Simulation summary

* CsPbCu4Br7 (F-43m): r²SCAN+rVV10 formation energy -0.75 eV/atom
* K₃AgBa₄Hf₄Nb₄O₂₄ (No. 215), temperature: 300: Boltzmann equation in PET-MAD, on a structure that the potential relaxed and DFT didn't average lattice thermal conductivity at room temperature from the Boltzmann transport equation with a machine-learned potential 3.59 W/(m·K), lattice contribution to the thermal conductivity at room temperature, maximum over all directions (Boltzmann transport, machine-learnt potential) 3.59 W/(m·K), κL along the lowest-κ direction at room temperature (MLIP, BTE) 3.59 W/(m·K), MLIP-based Boltzmann-transport lattice thermal conductivity anisotropy (highest/lowest direction) at room temperature 1.00, directionally averaged lattice thermal conductivity κL of the isotopically pure crystal at room temperature from the phonon BTE with an ML potential 3.60 W/(m·K), average fractional linewidth Γ/ω at room temperature from the phonon BTE with an ML potential 2.69 %
* Mn2GeO6 (P42/mnm): r²SCAN+U shear modulus G 135 GPa, E-modulus 343 GPa
* Sn₄S₅ (No. 198): r²SCAN+rVV10 magnetic moment per atom 0.00 Bohr magnetons per atom
* lanthanum(III) molybdate (No. 15): AMSET (on r²SCAN's bands) electron drift mobility in the photodiode 1.4 cm2/V·s, mobility μp of holes in the photodiode material 0.8 cm2/V·s
* YGe3 (Cmcm): r2SCAN meta-GGA density 6.16 g cm⁻³, E_hull (compound itself excluded from the hull) 43 meV atom⁻¹, cohesive energy (E_coh) 4.41 eV/atom, density of states at the Fermi level 0.30 per eV per atom
* Sr₆Ca₂YO₉ (No. 164): r²SCAN+rVV10 magnetic moment per atom 0.00 Bohr magnetons per atom
* RaSiO₃ (No. 194): r2SCAN meta-GGA bulk modulus B 105 GPa
* Cr₂SiO₅ (No. 2): r2SCAN meta-GGA first-step mass uptake from ice 8.5 %
* Ba₃Sr₂In₂Se₆ (No. 166): HSEsol magnetic moment per atom 0.00 Bohr magnetons per atom
* CrRh₃O₆ (No. 7): HSE06 hybrid DFT calculated energy band gap 2.72 eV
* CsMoOBr₂F₃ (No. 12): rev-vdW-DF2 density 3.84 g cm⁻³, E_hull (compound itself excluded from the hull) 37 meV atom⁻¹
* Co₂GaAs (No. 25), compare: mixture: RPBE RPBE equilibrium volume 14.36 A^3/atom, ΔEf (RPBE) -0.176 eV/atom
* CaY₂O₄ (No. 227): r2SCAN meta-GGA volume 15.8 A^3/atom
* CdIn₂SnP₄ (No. 111): HSE06 hybrid DFT calculated minimum direct band gap 1.02 eV
* ZnBeS₂ (No. 122), temperature: 300: r²SCAN+rVV10 c-axis phonon thermal conductivity κph at room temperature (Boltzmann transport equation, r²SCAN meta-GGA) 22.00 W/(m·K)
* Ag2ZnSiO4 (I-4): r2SCAN meta-GGA (remark: or more) vertical energy gap from the conduction band edge to the next band up 5.00 eV
* CsGeBi (C2221): r²SCANh calculated energy band gap 2.23 eV
* Li₂MgMn₃GeAs₂ (No. 67): r2SCAN meta-GGA bulk modulus B 50 GPa
* LiMg₂Ga₄ (No. 139): r2SCAN meta-GGA density 4.51 g cm⁻³, E_hull (compound itself excluded from the hull) 110 meV atom⁻¹, cohesive energy (E_coh) 2.46 eV/atom, density of states at the Fermi level 0.31 per eV per atom
* NbCu₃ (No. 63): r²SCAN, quasi-harmonic to first order αV/3 at room temperature (r2SCAN) 11.1 10⁻⁶/K, r²SCAN mean coefficient of linear thermal expansion (CLTE) between 300 and 1000 K 11.7 10⁻⁶/K, r2SCAN Grüneisen parameter γ at room temperature 1.88, thermal pressure coefficient αK_T at room temperature calculated with r²SCAN 5.67 MPa/K
* Ba₁₁InSb₂As₇ (No. 45): r²SCAN+rVV10 density 5.38 g cm⁻³, E_hull (compound itself excluded from the hull) 29 meV atom⁻¹, cohesive energy (E_coh) 3.86 eV/atom
* Fe₂Al₂SiTe₂ (No. 164): r2SCAN meta-GGA density 5.17 g cm⁻³, E_hull (compound itself excluded from the hull) 123 meV atom⁻¹, cohesive energy (E_coh) 3.96 eV/atom, density of states at the Fermi level 0.22 per eV per atom
* Ba₂Te₇O₁₆ (No. 1): HSE06 hybrid DFT volume 19.5 A^3/atom
* Ag₂CuSbSe₄ (No. 121): HSE06 hybrid DFT formation energy -0.21 eV/atom
* Y₂Co₃Al₉ (No. 63): r2SCAN meta-GGA charge-current spin polarization Pj (majority spin positive) 0.00 %, lowest intraband plasma frequency over all polarization directions 1.96 eV, ωp (maximum over directions) 3.28 eV, ρλ 22.5 10⁻¹⁶ Ω m², (ρλ)_min (best transport axis) 16.8 10⁻¹⁶ Ω m², ρλ along the worst axis 44.3 10⁻¹⁶ Ω m²
* Fe₁₄GaAl (No. 65), (110)-oriented surface: r2SCAN meta-GGA E_surf 2.42 J m⁻²
* Al3BC (P63cm): HSE06 hybrid DFT calculated minimum direct band gap 1.97 eV
* Sc₃B₃N (No. 164): DFT (PBEsol) magnetic moment per atom 0.00 Bohr magnetons per atom
* Ag₂MgSnTe₄ (No. 82): r2SCAN meta-GGA formation energy -0.39 eV/atom
* Mg₂HfB₆ (No. 166): r2SCAN meta-GGA density 5.56 g cm⁻³, E_hull (compound itself excluded from the hull) 66 meV atom⁻¹, cohesive energy (E_coh) 5.63 eV/atom, density of states at the Fermi level 0.21 per eV per atom
* Cd₂ZnGa₃As₃S₃ (No. 25): r2SCAN meta-GGA bulk modulus B 68 GPa